When tetragonal ScMg2Ga3 (#123) is calculated with r²SCAN, the field gradient Vzz (Sc) is 1.30 ×10²¹ V/m², the field gradient's asymmetry (Sc) is 0.00, the quadrupole coupling size (Sc) is 6.93 MHz, the highest NQR line (Sc) is 1.48 MHz, the field gradient Vzz (Mg) is 0.16 ×10²¹ V/m² and the field gradient's asymmetry (Mg) is 0.00.
When orthorhombic NiPt3Sn (#62) is calculated with r²SCAN, the nearest neighbours (Ni–Pt) is 2.60 Å and the nearest neighbours (Pt–Sn) is 2.67 Å.
We ran r2SCAN+rVV10 on MnOSe (Pnma) and found that its hole density of states mass is 3.2 m_e, its effective density of valence states at 300 K is 1.5e+20 per cm³ and its distance to the next valence band of its spin is 0.01 eV.
We ran r²SCAN on YAu11In (C2/m) and found that its computed band gap is 0.00 eV.
When monoclinic Y4MnS7 (#8) is calculated with r²SCAN, the electron mass (along b) is 0.35 m_e, the electron mass (at 4° from a) is 0.70 m_e and the electron mass (at 4° from the normal to the ab plane) is 2.5 m_e.
We ran r²SCAN on monoclinic La3Co4Ni2 (#12) and found that its formation energy is -0.04 eV per atom.
When monoclinic Rb2CdZn2Se4 (#12) is calculated with r2SCAN+rVV10, the hole mass (along b) is 0.32 m_e, the hole mass (at 3° from c) is 3.2 m_e and the hole mass (at 3° from the normal to the bc plane) is 18 m_e.
We ran r2SCAN+rVV10 shifted to the HSE06 gap on triclinic C16H12Cl3NO3 (#2) and found that its refractive index at 589 nm (at 47° from c) is 1.64, its refractive index at 589 nm (at 58° from b) is 1.83 and its refractive index at 589 nm (at 33° from a) is 1.94.
We ran r²SCAN on SrAuGa6 (P4/mmm) (remark: metallic, and in good metals electrons carry most of the heat) and found that its bulk over shear modulus is 2.95, its longitudinal sound speed is 3.67 km/s, its transverse sound speed is 1.77 km/s, its mean sound speed is 1.99 km/s, its Debye temperature is 218 K and its minimum lattice thermal conductivity is 0.54 W/(m K).
We ran r2SCAN+rVV10 on triclinic C2H8ClN5O (#2) and found that its mean Bader charge (C) is 1.41 e, its mean Bader charge (H) is 0.49 e, its mean Bader charge (O) is -1.24 e, its mean Bader charge (N) is -0.94 e and its mean Bader charge (Cl) is -0.76 e.
When K3CmF8 (I4/mmm) is calculated with HSE, the computed least direct gap is 1.16 eV and the computed band gap with spin-orbit coupling is 1.18 eV.
We ran r2SCAN+U on monoclinic Sr2V3O9 (#14) and found that its mean Bader charge (Sr) is 1.69 e, its mean Bader charge (V) is 2.25 e and its mean Bader charge (O) is -1.12 e.
When tetragonal YFeNiSi2 (#119) is calculated with r²SCAN, the bulk modulus is 128 GPa.
We ran r²SCAN on monoclinic RbAu2Tl2 (#12) and found that its volume is 29.8 Å³ per atom.
We ran r2SCAN + SOC on Cu3Au-type Ni3Pt and found that its spin magnetisation is 0.70 T. When it is measured, the saturation moment per atom is 0.38 μB (Cu3Au type (L1_2), ordered, annealed, ordered; extrapolated to 0 K).
We ran r²SCAN on orthorhombic LaMg4Cu (#51) and found that its plasma frequency is 3.32 eV, its rms Fermi velocity is 4.19 ×10⁵ m/s, its resistivity times mean free path is 20.3 ×10⁻¹⁶ Ω m², its lowest plasma frequency is 2.47 eV, its highest plasma frequency is 4.28 eV and its resistivity times mean free path along best axis is 13.3 ×10⁻¹⁶ Ω m².